1. In4Al3As4P3 (space group R3m, rhombohedral), under 1.5 GPa: DFT (r2SCAN) direction-averaged hole mass mh (harmonic mean) 0.228 mₑ
2. CaIn2Se4 (space group P-42m, tetragonal): DFT-PBEsol (remark: doubtful) direction-averaged hole mass mh (harmonic mean) 1.461 mₑ
3. SrLaLiSTe2 (space group Cmcm): DFT (r2SCAN) direction-averaged hole mass mh (harmonic mean) 0.464 mₑ
4. TaNbI6Br2 (space group C2, monoclinic), uniaxial strain ∥ [010]: -0.75%: HSE06+D3 (remark: doubtful) direction-averaged hole mass mh (harmonic mean) 0.697 mₑ
5. BaZrN2 (space group P4/nmm): r2SCAN+rVV10 direction-averaged hole mass mh (harmonic mean) 0.533 mₑ
6. Ag2C2N2SeS (space group Pm): DFT-PBEsol direction-averaged hole mass mh (harmonic mean) 0.597 mₑ
7. MgHgGe2P4 (space group I-4, tetragonal), uniaxial strain ∥ [001]: +1.2%: PBEsol+D3 direction-averaged hole mass mh (harmonic mean) 0.290 mₑ, energy relative to the unstrained structure 0.500 meV/atom, stress along the uniaxial loading direction (positive for tension) 0.648 GPa
8. Pb5SiO8 (space group P-1, triclinic): rev-vdW-DF2 (remark: doubtful) direction-averaged hole mass mh (harmonic mean) 1.144 mₑ
9. Zn2Si2P3Bi (space group C2): DFT (r2SCAN) direction-averaged hole mass mh (harmonic mean) 0.217 mₑ
10. TlGeS3 (space group P-31m): r2SCAN+rVV10 direction-averaged hole mass mh (harmonic mean) 1.051 mₑ
11. C10H10O4Te2 (space group P-1): MVS direction-averaged hole mass mh (harmonic mean) 1.305 mₑ
12. Pb3SrTa2S9 (space group P-3m1, trigonal): DFT (r2SCAN) direction-averaged hole mass mh (harmonic mean) 0.905 mₑ
13. HgMoO4 (mercury(II) molybdate) (space group P2/c, monoclinic): MS-PBEl direction-averaged hole mass mh (harmonic mean) 1.054 mₑ
14. AlVO4 (aluminum vanadate) (space group Cmcm, orthorhombic): TASK direction-averaged hole mass mh (harmonic mean) 2.091 mₑ
15. SrNb2Se6 (space group P-31m, trigonal): DFT (LDA) direction-averaged hole mass mh (harmonic mean) 0.387 mₑ
16. C20H24N4O10 (space group P-1, triclinic), under 1.5 GPa: PBEsol+D3(BJ) direction-averaged hole mass mh (harmonic mean) 3.828 mₑ
17. CsRbNaYCl6 (space group F-43m, cubic), under biaxial strain of -0.8% in the (001) plane: DFT (LDA) (remark: doubtful) direction-averaged hole mass mh (harmonic mean) 1.642 mₑ
18. In2GaAlO4 (space group I-4, tetragonal): DFT (r2SCAN) (remark: doubtful) direction-averaged hole mass mh (harmonic mean) 1.574 mₑ
19. YAlGeO5 (space group Pbam, orthorhombic): DFT-PBEsol (remark: doubtful) direction-averaged hole mass mh (harmonic mean) 1.311 mₑ
20. BaGa2Se4 (space group Cccm, orthorhombic): SCAN direction-averaged hole mass mh (harmonic mean) 0.706 mₑ
21. CaSb2O4 (space group I4/mmm, tetragonal), cell parameters taken from CaIn2O4: TASK (remark: doubtful) direction-averaged hole mass mh (harmonic mean) 1.981 mₑ
22. Te2Se (space group P63mc), +3% uniaxial strain along [0001], other dimensions held: r2SCAN+rVV10 (remark: doubtful) direction-averaged hole mass mh (harmonic mean) 0.360 mₑ
23. Rb4Te3Se (space group Pm, monoclinic), under biaxial strain of +3% in the (001) plane: rMS-RPBEl direction-averaged hole mass mh (harmonic mean) 0.797 mₑ
24. C14H12F4Br2N2 (space group P2_1/c, monoclinic): r2SCAN+D4 (remark: doubtful: the result may owe much to the strain of another method's geometry) direction-averaged hole mass mh (harmonic mean) 9.182 mₑ
25. Zr3GeO8 (space group I-42m, tetragonal), under 3 GPa: GLLB-SC (remark: doubtful) direction-averaged hole mass mh (harmonic mean) 2.356 mₑ
26. WMoS3Se, atomically thin sheet, +2% in-plane uniaxial strain perpendicular to the shortest lattice vector, other dimensions fixed: HISS (remark: doubtful) direction-averaged hole mass mh (harmonic mean) 2.022 mₑ
27. Be2HgZn2Se5 (space group R3m, rhombohedral), uniaxial strain ∥ [11-20]: -1.5%: DFT (r2SCAN) direction-averaged hole mass mh (harmonic mean) 0.472 mₑ, energy relative to the unstrained structure 1.237 meV/atom, stress along the uniaxial loading direction (positive for tension) -1.188 GPa
28. RbSO4F (space group P-1): PBEsol+D3 (remark: doubtful) direction-averaged hole mass mh (harmonic mean) 6.830 mₑ
29. Tl2S5 (thallium pentasulfide) (space group C2/m, monoclinic), cell parameters taken from Tl2Se5: DFT-PBEsol direction-averaged hole mass mh (harmonic mean) 0.448 mₑ
30. SiGe (space group P3m1, trigonal): GLLB-SC direction-averaged hole mass mh (harmonic mean) 0.203 mₑ
31. AgAlSiTe4 (space group I-4, tetragonal), uniaxial strain ∥ [001]: +1.6%: SCAN+rVV10 direction-averaged hole mass mh (harmonic mean) 0.290 mₑ, energy relative to the unstrained structure 0.759 meV/atom, stress along the uniaxial loading direction (positive for tension) 0.537 GPa
32. GeClI (space group Pnma, orthorhombic), cell parameters taken from SnClI: r2SCAN+rVV10 (remark: doubtful) direction-averaged hole mass mh (harmonic mean) 0.940 mₑ